Computed values

At the mBJ level, stannic oxide (SnO₂) [Ama2] shows a me* of 0.66 m0. When SnO2 (P42/mnm) is measured, the electron mass is 0.3 m_e (density-of-states). According to SCAN+rVV10, MgCu₂SiSSe₃ [Cm] (-0.8% biaxial strain parallel to (001)) has a me* of 0.18 m0. According to DFT (r2SCAN), LiNbO2 [P63/mmc] (-2.4% uniaxial strain along [11-20]) has a me* of 1.33 m0. At the DFT (r2SCAN) level, Mg2CdS2Te [Cmc21] shows a me* of 0.23 m0. At the LAK level, Hf₂ZrSiO₈ [P4̄2m] shows a me* of 2.37 m0. According to mBEEF, Rb₄OsO₄ [C2/m] (remark: doubtful) has a me* of 4.30 m0. At the mTASK level, NaLiZnTe₂ [P3m1] (under biaxial strain of +3% in the (0001) plane, other dimensions fixed) shows a me* of 0.20 m0. According to DFT (LDA), BaHfAs₂O₈ [C2/m] has a me* of 0.48 m0. At the PBEsol+D3(BJ) level, PbH₃BCl₅NSi [P2₁/m] shows a me* of 0.89 m0. At the DFT (r2SCAN) level, ordered SrS₀.₈Se₀.₂ [C2/m] (remark: doubtful) shows a me* of 0.41 m0. According to hybrid DFT (HSE06), In2AlPAs2 [P3m1] (at 3 GPa) has a me* of 0.10 m0. At the hybrid DFT (HSE06) level, Sc₂LiAgSe₄ [Ima2] shows a me* of 0.64 m0.